- MgRe2N4 in Pnnm: r2SCAN rigidity modulus 140 GPa, E-modulus 346 GPa
- orthorhombic ReRuP (rhenium ruthenium phosphide) in Pnma: r2SCAN rigidity modulus 143 GPa, E-modulus 370 GPa
- Cs3GdSc2O6 in C2/m: r2SCAN rigidity modulus 52 GPa, E-modulus 131 GPa
- triclinic GdSi23O47F in P1: r2SCAN rigidity modulus 40 GPa, E-modulus 89 GPa
- Sc2Pd3Ga in P-3m1: r2SCAN rigidity modulus 17 GPa, E-modulus 49 GPa
- CsSc13In12Hf5Se36 in P2/m: r2SCAN+rVV10 rigidity modulus 17 GPa, E-modulus 43 GPa
- hexagonal Ti2Hf7Ge2N8 in P-6m2: r2SCAN rigidity modulus 139 GPa, E-modulus 347 GPa
- tetragonal Sr2MgRuSi2 (strontium magnesium ruthenium silicide) in P4/nmm: PBEsol rigidity modulus 37 GPa, E-modulus 91 GPa
- trigonal AuNb2TaC2S in P3m1: r2SCAN rigidity modulus 77 GPa, E-modulus 201 GPa
- RbTl3Ca8CoTa9NbSbO39 in P1: r2SCAN rigidity modulus 38 GPa, E-modulus 98 GPa
- tetragonal Hg4MgTeSe4 in I-4: r2SCAN+rVV10 rigidity modulus 13 GPa, E-modulus 37 GPa
- orthorhombic IrGe (iridium germanide) in Pnma: PBEsol rigidity modulus 63 GPa, E-modulus 170 GPa
- orthorhombic HgSn7S8 (mercury tin sulfide) in Pmc21: r2SCAN+rVV10 rigidity modulus 17 GPa, E-modulus 43 GPa
- hexagonal Ir2SnTe (iridium tin telluride) in P-6m2: r2SCAN rigidity modulus 59 GPa, E-modulus 158 GPa
- monoclinic PbThO4 (lead thorium oxide) in P21/c: r2SCAN+rVV10 rigidity modulus 60 GPa, E-modulus 159 GPa
- TaWFeCoGeSi in Pmm2: r2SCAN rigidity modulus 124 GPa, E-modulus 314 GPa
- ScInTe2 in R-3m: r2SCAN rigidity modulus 23 GPa, E-modulus 56 GPa
- orthorhombic CoPt intermetallic in Cmcm: r2SCAN rigidity modulus 84 GPa, E-modulus 226 GPa; vs expt.: CoPt (phase not stated): Young's modulus = 196.13 GPa (tempered after quenching, partly ordered)
- rhombohedral MgCa4Te2S3 in R-3m: r2SCAN+rVV10 rigidity modulus 38 GPa, E-modulus 92 GPa
- monoclinic Ca2BiI (calcium bismuth iodide) in C2/c: r2SCAN rigidity modulus 17 GPa, E-modulus 41 GPa
- tetragonal Ba2Ti5O9 (barium titanium oxide) in P4/mmm: r2SCAN rigidity modulus 93 GPa, E-modulus 239 GPa
- Li2Ni2Ga3 in R-3m: r2SCAN rigidity modulus 35 GPa, E-modulus 89 GPa
- monoclinic WTa2Rb2TeO12 in C2/m: r2SCAN rigidity modulus 94 GPa, E-modulus 227 GPa
- La5Nb2O12 in C2/m: r2SCAN rigidity modulus 56 GPa, E-modulus 148 GPa
- tetragonal Hf6Ru2Pd5Al16 intermetallic in I4/mmm: r2SCAN rigidity modulus 81 GPa, E-modulus 206 GPa
- tetragonal ThAu2Si2 (thorium gold silicide) in I4/mmm: r2SCAN rigidity modulus 53 GPa, E-modulus 140 GPa
- rocksalt thorium mononitride: r2SCAN rigidity modulus 91 GPa, E-modulus 236 GPa
- Ba4Sb3 in I-43d: r2SCAN+rVV10 rigidity modulus 16 GPa, E-modulus 40 GPa
- DyOCl in P4/nmm: r2SCAN+rVV10 rigidity modulus 45 GPa, E-modulus 116 GPa
- Mg2PN3 in Cmc21: r2SCAN+rVV10 rigidity modulus 94 GPa, E-modulus 237 GPa
- monoclinic Hf5Sc25CsSe32S16 in P2/m: r2SCAN+rVV10 rigidity modulus 16 GPa, E-modulus 39 GPa
- CuS2O7 in C2/c: r2SCAN+U+rVV10 rigidity modulus 16 GPa, E-modulus 43 GPa